Calculated properties

## ZrO$_2$(-111) (monoclinic, hydroxylated, bridging OH at 4.5 nm⁻²), Zr atom (in C9H17N2O3Zr; bonded to 2 N and 3 C, and to 2 O of the surface) of the adsorbed product of the step O-Zr(C5H5)(NMe2)2* + O3 → O-Zr(NMe2)2(C5H5O3)* (earlier: ZrCp(NMe2)3 binds at O-H and loses NMe2 as HNMe2), surface coverage 0.75 nm⁻²
PBEsol ΔSCF on r²SCAN+rVV10 geometries results
remark: its lab check passed, but had no case like this; its calibration, in a metal, may not carry over; the product may have lower forms; less sure for a transition metal in a compound
Zr 3d5/2 BE (vs. E$_{vac}$ of the adsorbate-free surface, one-point calibration to experiment): 185.06 eV